Formula & System & Functional & Remark & Result \\
\hline
free-standing HfO2 slab (parent phase: polar orthorhombic Pca21, orientation: (010), cation layers: 6) & polar axis c, with 3 H2O taken up on each face per 26 Å² cell & r2SCAN+rVV10 & not checked against measurements; some molecules are loosely bound and turn easily; sensitive to the arrangement of H & interlayer spacing between cation layers 1 and 2 (numbered from the surface with the higher vacuum level) 2.291 angstrom; interlayer spacing between cation layers 2 and 3 (numbered from the surface with the higher vacuum level) 2.686 angstrom; interlayer spacing between cation layers 3 and 4 (numbered from the surface with the higher vacuum level) 2.321 angstrom; interlayer spacing between cation layers 4 and 5 (numbered from the surface with the higher vacuum level) 2.686 angstrom; interlayer spacing between cation layers 5 and 6 (numbered from the surface with the higher vacuum level) 2.291 angstrom \\
a free-standing (110) film of 11 cation layers cut from zinc blende (F-43m) GaN & indexed on a 4.5 × 4.5 × 4.5 Å cell, bare & r2SCAN+rVV10 & not checked against measurements & distance between cation planes 1 and 2, counting inward from the surface (average of top and bottom faces) 1.339 angstrom; distance between cation planes 2 and 3, counting inward from the surface (average of top and bottom faces) 1.654 angstrom; distance between cation planes 3 and 4, counting inward from the surface (average of top and bottom faces) 1.570 angstrom; distance between cation planes 4 and 5, counting inward from the surface (average of top and bottom faces) 1.596 angstrom; distance between cation planes 5 and 6, counting inward from the surface (average of top and bottom faces) 1.589 angstrom \\